Calculated properties

Q: What does r2SCAN+rVV10 give for a film of TiW(110) (Fd-3m) [bcc (110)] on YScO₃(100) (Pnma)?
A: The shortest interatomic distance across the interface is 1.97 angstrom and the interfacial dipole shift is 2.06 eV.

Task: estimate the r2SCAN+rVV10 result for TiC(100)/1L SnSe.
Answer: work of separation without relaxation 0.867 J/m^2, equilibrium interlayer distance d_eq 2.79 angstrom, work function Φ of the contact 4.61 eV and change in vacuum level upon adsorption of the 2D material -0.402 eV

In the lab, Ti2O3 (R-3c) shows a formation enthalpy of -1518 kJ/mol (298 K).
Q: What does DFT-r2SCAN give for corundum-type titanium(III) oxide in R-3c, no. 167?
A: The formation energy from the elements is -3.16 eV atom⁻¹.

Task: estimate the r2SCAN+rVV10 result for a film of LuRh₂(110) (Fd-3m) on SrO(100) (Fm-3m), lattice match 2 (remark: this method failed a lab check: work of separation).
Answer: work of separation 1.76 J/m^2

Task: estimate the r2SCAN+rVV10 result for the interface between Cu(111) and SnO2-ended BaSnO₃(001) (cubic perovskite structure).
Answer: interlayer distance at the interface 2.14 angstrom

Task: estimate the DFT-r2SCAN result for Li₄TeO₅ in I4/m, no. 87.
Answer: r2SCAN high-frequency relative permittivity 3.31

Task: estimate the r2SCAN+rVV10 result for MoO3 on WSi2N4 (remark: unreliable, as it has next to no gap).
Answer: binding energy per unit area 19.2 meV/Å² and van der Waals gap 2.85 angstrom

Task: estimate the r2SCAN+rVV10 result for a film of TmTl(100) (Pm-3m) on MnSe(100) (Fm-3m) (remark: this method failed a lab check: work of separation).
Answer: work of separation 2.03 J/m^2

Q: What does r2SCAN+rVV10 give for a vertical PtSTe/PtTe₂ heterostructure of monolayers?
A: The binding energy per unit area is 14.8 meV/Å², the van der Waals gap is 3.76 angstrom and the dipole-induced potential step at the interface is -0.118 eV.

Task: estimate the r2SCAN+rVV10 with HSE06 band edges result for a MoSe₂(0001) (P6₃/mmc)/CuBS₂(110) (I-42d) heterostructure.
Answer: E_v(film) - E_v(substrate) 0.824 eV and E_c(film) - E_c(substrate) -0.511 eV

Task: estimate the r2SCAN+rVV10 with HSE06 band edges result for a Li₃Sb(110) (Fm-3m)/Si(110) (Fd-3m) heterostructure.
Answer: E_v(film) - E_v(substrate) 0.161 eV and E_c(film) - E_c(substrate) 0.0738 eV

Q: What does r2SCAN with HSE06 band edges give for a TiAl contact on GaP(001) (remark: this method failed a lab check: a barrier's change between two contacts on one III–V crystal; this method failed a lab check: a barrier's change between two nitrides or other such compounds on Si or Ge)?
A: The Schottky barrier Φ_n is 0.981 eV and the Schottky barrier Φ_p is 1.25 eV.

Task: estimate the DFT-HSE06 result for Mg3Zn3In2N2S6 in Pca21 (carriers: electrons).
Answer: minimum eigenvalue of the electron effective mass tensor at the HSE06 level 0.18 m_e, assured m*_DOS,e (HSE06) 0.40 m_e, electron Fermi-surface complexity factor calculated with the HSE06 hybrid functional 1.5, assured N_v*K* for electrons (HSE06) 1.5, HSE06 minimum direct CB1–CB2 splitting near the CBM 1.78 eV and minimum direct CB1–CB2 splitting near the CBM (HSE06, up to 5 eV) 1.78 eV

Task: estimate the r2SCAN+rVV10 result for a film of V₂C(010) (Pbcn) on AlN(10-10) (P6₃mc) (remark: this method failed a lab check: work of separation).
Answer: work of separation 3.52 J/m^2

Task: estimate the DFT-r2SCAN result for the (211) surface of MgPdP in F-43m.
Answer: γ_surf 0.83 J/m^2

Q: What does r2SCAN+rVV10 give for a film of MoTe₂(001) (P2₁/m) on MgO(100) (Fm-3m) (remark: this method failed a lab check: work of separation)?
A: The work of separation is 0.387 J/m^2.